Crystal; Symmetry; Case; Functional; Remark; Highest zone-center phonon frequency [cm⁻¹]
InS; -; sheet; PBEsol; without LO-TO splitting; 291
Cu2PbTe3; Imm2; -; PET-OMat-S (machine-learned potential); without LO-TO splitting; 174